First-principles data

1. pinchite (Hg₅O₄Cl₂): r2SCAN mean net atomic charge of Hg from Bader analysis 1.00 e, mean net atomic charge of O from Bader analysis -0.93 e, mean net atomic charge of Cl from Bader analysis -0.64 e